Calculated properties

monoclinic SnZnAsP(22-1) surface (Cc, #9); r2SCAN+rVV10; specific surface energy 0.97 J/m²
Rb3DyO3 (C2/m), (001) surface; r2SCAN+rVV10; specific surface energy 0.45 J/m²
monoclinic FeMnB(110) surface (C2/m, #12); DFT (r2SCAN); specific surface energy 2.38 J/m²
orthorhombic Ru2Ba2O7(101) surface (Ima2, #46); DFT (r2SCAN) (remark: may be polar); specific surface energy 0.64 J/m²
orthorhombic ZnMnGe(001) surface (Cmcm, #63); DFT (r2SCAN); specific surface energy 0.76 J/m²
monoclinic Ti4CN(111) surface (P2_1/c, #14); DFT (r2SCAN); specific surface energy 2.79 J/m²
tetragonal CrV8(100) surface (I4/mmm, #139); DFT (r2SCAN); specific surface energy 2.45 J/m²
Ti2AlSi3 (Amm2), (111) surface; DFT (r2SCAN); specific surface energy 1.84 J/m²
orthorhombic Ca2Al2O5 (dicalcium aluminate) (Ima2, #46), (010) surface plane; DFT (r2SCAN); specific surface energy 1.62 J/m²
monoclinic Bi4Ba8O17(001) surface (Cm, #8); DFT (r2SCAN) (remark: may be polar); specific surface energy 0.81 J/m²
tetragonal CoNb4Si(100) surface (P4/mcc, #124), no spin; DFT (PBEsol); specific surface energy 2.89 J/m²
tetragonal GaV8(100) surface (I4/mmm, #139); DFT (r2SCAN); specific surface energy 2.35 J/m²
hexagonal InPtYb(30-32) surface (P-62m, #189); DFT (r2SCAN); specific surface energy 1.08 J/m²
rhombohedral BiZr5(10-11) surface (R32, #155); DFT (r2SCAN); specific surface energy 1.50 J/m²
orthorhombic InRbTe(100) surface (Pnma, #62); DFT (r2SCAN); specific surface energy 0.19 J/m²
Cd2ZnTe2Se (Cmc21), (310) surface; r2SCAN+rVV10; specific surface energy 0.37 J/m²